Computed values

## (001) surface of hydroxylated monoclinic ZrO₂, 7.5 bridging OH groups per nm², following adsorption of 0.9 HF per nm², 1.07 nm² slab cell
r²SCAN+rVV10 results
remark: from a provisional projection
⟨ICOHP⟩ of intact Zr–O back bonds, before modification, surface Zr sites taking up 1 added F: -4.60 eV
mean ICOHP of the intact Zr–O back bonds after modification, for surface Zr bonded to 1 added F: -3.89 eV